Computed values

Crystal, Space group, Case, Functional, Remark, Result
alpha-Al2O3, -, "aluminum vacancy paired with zinc on the aluminum site (V_Al–Zn_Al), charge -1, spin 3/2, about C1 symmetry, nucleus: O with 3 Al at 1.87 to 1.93 Å, 3.26 Å from the atom with the most spin", DD-PBE0 on HSE06 geometries, the ground state is unsure, a_iso(¹⁷O) -18.4 MHz; uniaxial hyperfine constant b of the oxygen-17 nucleus (A∥ = a + 2b) -42.3 MHz; electric quadrupole interaction constant eQV_zz/h of O-17 -13.8 MHz; Voronoi spin population of the atom 0.818 electrons
monoclinic ZrO2, P2_1/c, "iridium on the zirconium site (Ir_Zr), charge +2, spin 3/2, about C1 symmetry, nucleus: O with 1 Ir at 1.98 Å and 3 Zr at 2.23 to 2.42 Å, 1.98 Å from the atom with the most spin", r2SCAN on HSE06 geometries, in a test radical the isotropic part was over 25% off the all-electron value, a_iso(¹⁷O) -7.07 MHz; uniaxial hyperfine constant b of the oxygen-17 nucleus (A∥ = a + 2b) 4.33 MHz
monoclinic HfO2, -, "rhodium interstitial defect (Rh_i), charge +2, spin 1/2, about Ci symmetry, nucleus: O with 1 Rh at 2.01 Å and 3 Hf at 2.16 to 2.19 Å, 2.01 Å from the atom with the most spin, mean of 2 alike", HSE06, -, a_iso(¹⁷O) -2.28 MHz; uniaxial hyperfine constant b of the oxygen-17 nucleus (A∥ = a + 2b) -0.79 MHz; electric quadrupole interaction constant eQV_zz/h of O-17 -4.70 MHz; EFG asymmetry parameter η 0.62; Voronoi spin population of the atom 0.001 electrons; spin-up minus spin-down p occupation in the atom's PAW sphere -0.002 electrons
ordered Hf0.5Zr0.5O2, Pc, "strontium on the hafnium site paired with carbon on the oxygen site (Sr_Hf–C_O), polar orthorhombic phase, Hf and Zr in alternate (001) planes, charge +1, spin 1/2, on the O site with 2 Hf and 2 Zr at a mean 2.19 Å, about C1 symmetry, nucleus: O with 1 C at 1.38 Å, 2 Hf at 2.14 to 2.56 Å and 1 Zr at 2.31 Å, 1.38 Å from the atom with the most spin", DD-PBE0 on HSE06 geometries, this charge is never the stable one, a_iso(¹⁷O) -8.01 MHz; uniaxial hyperfine constant b of the oxygen-17 nucleus (A∥ = a + 2b) -15.3 MHz; electric quadrupole interaction constant eQV_zz/h of O-17 -6.71 MHz; Voronoi spin population of the atom 0.091 electrons